[r2SCAN+rVV10 with HSE06 band edges] Mg3CdTe4 (P-43m), substitutional silicon impurity at the cadmium site, ordered alloy: highest stable defect charge state = 2 e
[r2SCAN with HSE06 band edges] sphalerite (ZnS), substitutional tin impurity at the zinc site: highest stable defect charge state = 2 e, lowest stable charge state = 0.00 e
[DD-RSH-CAM] MgZnSe2 (P-4m2), substitutional antimony impurity at the zinc site, ordered alloy: highest stable defect charge state = 3 e, lowest stable charge state = -1 e
[r2SCAN+rVV10 with HSE06 band edges] wurtzite CdS, substitutional scandium impurity at the cadmium site (remark: this method missed its lab check): highest stable defect charge state = 1 e, lowest stable charge state = 0.00 e
[DFT-HSE06] tetragonal ZrO2, substitutional lanthanum impurity at the zirconium site (remark: not checked against measurements): highest stable defect charge state = 1 e, lowest stable charge state = -1 e
[DFT-HSE06] ferroelectric LiTaO3 (R3c), Re on Ta's site: highest stable defect charge state = 2 e
[r2SCAN with HSE06 band edges] InAlP2 (P-4m2), substitutional iridium impurity at the indium site (remark: a charge may not be stable): highest stable defect charge state = 2 e, lowest stable charge state = -2 e
[DFT-HSE06] MgZn7Se8 (F-43m), interstitial sodium atom, ordered alloy (remark: a lower state may be missing; this method missed its lab check): highest stable defect charge state = 1 e, lowest stable charge state = 0.00 e
[DFT-HSE06] HfZrO4 (P21), substitutional bismuth impurity at the hafnium site, ordered alloy (remark: this method missed its lab check): highest stable defect charge state = 1 e, lowest stable charge state = -1 e
[DD-RSH-CAM] Zn2SnO4 (P4122), interstitial C (remark: a further charge may be stable; a lower state may be missing; this method missed its lab check): highest stable defect charge state = 4 e, lowest stable charge state = 0.00 e
[DD-RSH-CAM] GaAl7N8 (Cm), B on Ga's site, an ordered alloy: highest stable defect charge state = 1 e
[r2SCAN+rVV10 with HSE06 band edges] As2Se3 (C2/m), interstitial palladium atom (remark: a lower state may be missing; a further charge may be stable; a charge may not be stable; this method missed its lab check): highest stable defect charge state = 2 e, lowest stable charge state = 0.00 e
[DD-RSH-CAM] antimonselite (Sb2Se3), substitutional beryllium impurity at the antimony site, Wyckoff position 4c, coordinated by 6 Se at an average distance of 2.95 Å (remark: this method missed its lab check): highest stable defect charge state = 1 e, lowest stable charge state = -1 e
[r2SCAN with HSE06 band edges] tetragonal BaTiO3 (P4mm), substitutional iridium impurity at the barium site (remark: the perfect host is probably unstable at 0 K; a further charge may be stable): highest stable defect charge state = 5 e, lowest stable charge state = -1 e
[DD-RSH-CAM] rocksalt PbSe, substitutional bismuth impurity at the lead site (remark: a further charge may be stable; this method missed its lab check): highest stable defect charge state = 1 e, lowest stable charge state = 0.00 e